Simulation summary

Compound, Case, Theory, Remark, Result
bilayer of GaSe-type GaInS2 (S-In-Ga-S from the bottom) on ZrS2 in AbC CbbC stacking, "stacking notation starts at the bottom, capitals mark anions, common in-plane lattice imposed on the layers", LDA, not checked against measurements, energy relative to AbC AccA stacking 61.53 meV per unit cell; van der Waals gap (distance between facing atomic planes) 3.412 angstrom; change in electrostatic potential from the bottom vacuum to the top vacuum 555.6 mV
AP-stacked heterobilayer of GaSe-structured AlS over HfS2 with the AbC BaaB stacking sequence, "stacking notation starts at the bottom, capitals mark anions, common in-plane lattice imposed on the layers", HSE06-D3(BJ) on r²SCAN+rVV10 geometries, "not checked against measurements; sensitive to the layer spacing, which this method didn't relax", energy relative to AbC AccA stacking 14.26 meV per unit cell
bilayer of GaSe-type Ga2SeTe (Se-Ga-Ga-Te from the bottom) on ZrSe2 in AbC BaaB stacking, "stacking notation starts at the bottom, capitals mark anions, common in-plane lattice imposed on the layers", HSE06-D3(BJ) on r²SCAN+rVV10 geometries, "not checked against measurements; sensitive to the layer spacing, which this method didn't relax", energy relative to AbC AccA stacking 15.22 meV per unit cell
a bilayer of GaSe-type GaInS2 (S-In-Ga-S from the bottom) on PtSe2 in AbC BaaB stacking, "sites lettered from the bottom, anions in capitals, strained to a common lattice", HSE06-D3(BJ) on r²SCAN+rVV10 geometries, "not checked against measurements; sensitive to the layer spacing, which this method didn't relax", energy relative to AbC AccA stacking 4.61 meV per unit cell